DFT results

When Sr5N2S2 [No. 12] is calculated with DFT-PBEsol (remark: doubtful), the total (electronic + ionic) dielectric constant is 17.6.

When BSi2As [No. 122] (-0.5% (100) biaxial strain) is calculated with r2SCAN+SOC, the volume is 16.1 A^3/atom.

When SrPtCuZn [No. 160] is calculated with r2SCAN+D3(BJ)-ATM, the density of states within about 0.2 eV of the Fermi energy is 0.353 states/eV per atom and the mean carrier speed at the Fermi energy is 6.568 10⁵ m/s.

When Mn2FeGe3 [Cmmm] is calculated with DFT-HSE06 (remark: doubtful), the volume is 17.2 A^3/atom.

We ran DFT-r2SCAN on LiSrP [No. 187] (-2.4% (11-20) biaxial strain) and found that its strain-induced change in total energy is 9.354 meV atom⁻¹ and its mean biaxial stress (tension positive) is -2.907 GPa.

We ran DFT (LDA) on ZnSc2O [R3m] (on the lattice of MgSc2O) and found that its density of states within about 0.2 eV of the Fermi energy is 0.837 states/eV per atom and its mean carrier speed at the Fermi energy is 2.245 10⁵ m/s.

We ran DFT-PBEsol on MgScZn [No. 189] and found that its density of states within about 0.2 eV of the Fermi energy is 0.710 states/eV per atom.

We ran DFT (LDA) on RbKS [No. 216] and found that its frequency of the lowest Γ-point optical mode (negative values denote imaginary frequencies) is 111.2 1/cm.

We ran optB88-vdW on W2Al [No. 140] and found that its bulk modulus is 226 GPa.

We ran GW (G₀W₀@r2SCAN) on HgInPS [No. 160] and found that its calculated minimum direct band gap is 0.827 eV.

We ran HISS on zinc metaborate [No. 15] and found that its volume is 8.0 A^3/atom.

We ran DFT-r2SCAN on Tl2ThSnS4 [P2/m] and found that its formation enthalpy is -1.15 eV atom⁻¹.